Computed values

Compound; Symmetry; Case; Theory; Remark; Result
hafnium diselenide (HfSe₂); P3̄m1, trigonal; Br at the Se position, under -0.75% of biaxial strain in the (0001) plane, 5.56% Br; PBE+D3(BJ); doubtful; "total spin moment per cell 0.127 μB; maximum atom-resolved spin moment 0.009 μB"
scandium bismuth iron oxide ScBi₂FeO₆; R3, rhombohedral; neutral Fe-on-Bi antisite (site 2 of 2), 30-atom cell; PBE+U; not the ground state; "total spin moment per cell 20 μB; maximum atom-resolved spin moment 4.268 μB"
arsenic triiodide (AsI₃); -; Cd at the As position in a sheet, 1 in 8; DFT-LDA; doubtful; total spin moment per cell 0.929 μB
rubidium palladium selenide Rb₂Pd₃Se₄; Fddd, orthorhombic; Fe at the Pd position (site 2 of 2), 1 in 12; B3LYP; -; "total spin moment per cell 2 μB; maximum atom-resolved spin moment 2.075 μB"
scandium gallium nitride ScGaN₂; R3̄m, rhombohedral; neutral missing Ga atom, 28-atom cell; HSE; doubtful; total spin moment per cell 3 μB
GaAl2N3; P3m1; neutral Al vacancy (site 2 of 2), 24-atom cell; GGA-PBE; doubtful: the moment doesn't fit the electron count, so bands are partly filled on this k-mesh; "total spin moment per cell 1.408 μB; maximum atom-resolved spin moment 0.316 μB"
GeSi₃; P3m1, trigonal; P at the Si position (site 5 of 9), 1 in 27; HSE; doubtful; total spin moment per cell 1 μB
gallium aluminum nitride Ga₅AlN₆; P31m, trigonal; neutral missing Ga atom (site 1 of 2), 36-atom cell; PBE+D3(BJ); -; "total spin moment per cell 3 μB; maximum atom-resolved spin moment 0.657 μB"